Calculations on Sn at infinite dilution in Hf$_{15}$SnGe$_{16}$ (space group Cm) with DFT (r2SCAN) (remark: with the Sn on Ge) yield a solution energy E$_{sol}$ of the solute of 1.19 eV, a dissolution energy per dopant atom at saturation of 1.19 eV, a ΔV per solute atom of 8.5 Å³ and a solute-vacancy binding energy of 0.55 eV.
Calculations on S at infinite dilution in Mo$_{8}$Si$_{15}$S (space group P4mm) with DFT (r2SCAN) yield a solution energy E$_{sol}$ of the solute of 1.16 eV, a dissolution energy per dopant atom at saturation of 2.47 eV and a ΔV per solute atom of 0.9 Å³.
With DFT (r2SCAN), we obtain for Sn at infinite dilution in Cu$_{24}$Al$_{7}$Sn (space group I4/mmm) a solution energy E$_{sol}$ of the solute of 0.59 eV, a dissolution energy per dopant atom at saturation of 0.59 eV, a ΔV per solute atom of 7.9 Å³ and a solute-vacancy binding energy of 0.27 eV.
With DFT (r2SCAN), we obtain for Y at infinite dilution in YMo$_{15}$C$_{8}$ (space group P1) a solution energy E$_{sol}$ of the solute of 0.47 eV, a dissolution energy per dopant atom at saturation of 1.52 eV and a ΔV per solute atom of 8.6 Å³.
With DFT (r2SCAN), we obtain for Pb at infinite dilution in Y$_{7}$Ga$_{16}$Pb (space group P6/mmm) a solution energy E$_{sol}$ of the solute of 0.48 eV, a dissolution energy per dopant atom at saturation of 0.88 eV, a ΔV per solute atom of 12.5 Å³ and a solute-vacancy binding energy of 1.09 eV.
Calculations on As at infinite dilution in Co$_{16}$Si$_{15}$As (space group R3) with DFT (r2SCAN) yield a solution energy E$_{sol}$ of the solute of 0.64 eV, a dissolution energy per dopant atom at saturation of 1.05 eV, a ΔV per solute atom of 3.1 Å³ and a solute-vacancy binding energy of 0.34 eV.
With DFT-PBEsol, we obtain for a dilute Zr solute in ZrIn26 (space group I4/mmm) a solution energy E$_{sol}$ of the solute of 0.04 eV, a dissolution energy per dopant atom at saturation of 1.23 eV and a ΔV per solute atom of -15.9 Å³.
With DFT (r2SCAN), we obtain for Gd at infinite dilution in GdAg$_{9}$Au$_{17}$ (space group Imm2) (remark: with the Gd on Ag) a solution energy E$_{sol}$ of the solute of -1.99 eV, a dissolution energy per dopant atom at saturation of 0.76 eV, a ΔV per solute atom of 10.6 Å³ and a solute-vacancy binding energy of 0.32 eV.